Compound & Case & Method & Remark & non-dissociative adsorption energy (negative if bound) [eV] \\
\hline
a-Al₂O₃ (7.2 OH/nm²) & trimethylaluminium adsorbed on a full inhibitor layer of (dimethylamino)trimethylsilane (bound by SiMe3(NMe2) + H* → SiC3H9* + C2H7N; 2.7 per nm²), slab cell with a surface area of 1.11 nm² & HSE06-D3(BJ)//r2SCAN+rVV10 & not checked against measurements; one patch of a glass that a learned potential made; the slab has a lower form & -0.85 \\
amorphous Si3N4 with 4.3 NH2 and 4.3 NH per nm² & bis(ethylbenzene)molybdenum adsorbed, 1.16 nm² cell & HSE06-D3(BJ)//r2SCAN+rVV10 & not checked against measurements; a structure isn't fully relaxed; crowded by its periodic images; one patch of a glass that a learned potential made; the slab has a lower form & -1.17 \\
a-SiO₂ (4.1 OH/nm²) & 1-octanethiol adsorbed, slab cell with a surface area of 2.90 nm² & HSE06-D3(BJ)//r2SCAN+rVV10 & not checked against measurements; one patch of a glass that a learned potential made; the slab has a lower form & -1.18 \\
clean (100)-oriented TiN surface & (2,4-dimethylpentadienyl)(ethylcyclopentadienyl)ruthenium adsorbed on a full inhibitor layer of butylphosphonic acid (bound by BuPO3H2 → PC4H10O3* + ½ H2; 5.6 per nm²), less one molecule per cell,, slab cell with a surface area of 1.78 nm² & optB88-vdW//r2SCAN+rVV10 & not checked against measurements & -0.93 \\
bare W(110) & CF3COOH adsorbed, 1.13 nm² cell & r2SCAN+rVV10 & - & -2.51 \\
clean Ru(0001) & methoxo(methyl)bis(methylcyclopentadienyl)hafnium adsorbed on a full inhibitor layer of ethanol (bound by EtOH → C2H5O* + ½ H2; 5.7 per nm²), less one molecule per cell,, slab cell with a surface area of 1.57 nm² & rev-vdW-DF2//r2SCAN+rVV10 & not checked against measurements & -0.57 \\